Q: What does HSE06@PBE give for alpha-SnS (space group #62)?
A: The computed electronic band gap is 1.2 eV.
In the lab, it shows a band gap of 1.09 eV (Pnma).

Q: What does PBE give for Hf3TiN4 (space group Cmmm)?
A: The average volume per atom is 11 Å³/atom.

Task: estimate the r2SCAN result for orthorhombic zinc indium aluminum oxide ZnInAlO$_{4}$ (space group #74) (shear strain of +2.25% between the [100] and [001] directions).
Answer: electron effective mass 0.28 m₀

Q: What does CHGNet 0.3.0 (machine-learned potential) give for monoclinic magnesium cadmium zinc oxide Mg$_{2}$CdZnO$_{4}$ (space group #12)?
A: The average volume per atom is 11 Å³/atom.